DFT results

Mg3P2 (Pn-3m), (111) surface, 13.8 Å film
functional: revPBE+D3
remark: doubtful: it includes the strain energy of another functional's geometry
surface energy σ: 0.63 J/m^2

Al5GaN6(10-10) (P31m), 14.1 Å thick film
functional: DFT-LDA
remark: doubtful: it includes the strain energy of another functional's geometry
surface energy σ: 2.72 J/m^2

Pd (Fm-3m), (001) surface, 9.8 Å film
functional: EAM (force field)
surface energy σ: 1.36 J/m^2
measured: Pd (fcc, Fm-3m): mean surface energy 2.1 J/m²

rutile tin dioxide(110) (P42/mnm), 10.1 Å thick film
functional: DFT-LDA
surface energy σ: 1.41 J/m^2

galena (PbS) (Fm-3m), (110) surface, 6.3 Å film
functional: DFT (PBEsol)
surface energy σ: 0.65 J/m^2

TaNb(010) (Cmmm), 13.9 Å thick film
functional: PET-OMAD-S (machine-learned potential)
surface energy σ: 2.30 J/m^2

Ga3AlAs2Bi2 (Cm), (010) surface, 6.5 Å film
functional: DFT (PBE)
surface energy σ: 0.42 J/m^2

Cd3ZnSe4(11-20) (P3m1), 8.4 Å thick film
functional: DFT-LDA
remark: doubtful: it includes the strain energy of another functional's geometry
surface energy σ: 0.37 J/m^2

ZnGeN2 (R3m), (11-20) surface, 8.1 Å film
functional: LDA+U
remark: doubtful: it includes the strain energy of another functional's geometry
surface energy σ: 1.66 J/m^2

osmium diselenide (OsSe2) (Pa-3), (001) surface plane, 5.9 Å thick film
functional: DFT (PBE)
remark: doubtful: it includes the strain energy of another functional's geometry
surface energy σ: 1.08 J/m^2

GeSiO4(001) (P-421m), 11.2 Å thick film
functional: DFT-LDA
remark: doubtful: it includes the strain energy of another functional's geometry
surface energy σ: 2.95 J/m^2

NaLiAl2Se4(010) (C2221), 9.6 Å thick film
functional: PBEsol+D3
remark: doubtful: it includes the strain energy of another functional's geometry
surface energy σ: 1.13 J/m^2

WC-type niobium nitride(11-20), 5.9 Å thick film
functional: PET-OMAD-S (machine-learned potential)
surface energy σ: 2.78 J/m^2

potassium iodide (KI) (Fm-3m), (001) surface plane, 10.5 Å thick film
functional: SevenNet-0 (machine-learned potential)
surface energy σ: 0.07 J/m^2
measured: surface energy 0.139 J/m² ((001) face, extrapolated to 0 K, cleavage or contact angle)

Ge2BiSbTe5(010) (Cm), 6.2 Å thick film
functional: DFT (PBE)
surface energy σ: 0.08 J/m^2

HgZn2SeTe2 (P3m1), (11-20) surface, 8.6 Å film
functional: DFT (PBE)
remark: doubtful: it includes the strain energy of another functional's geometry
surface energy σ: 0.16 J/m^2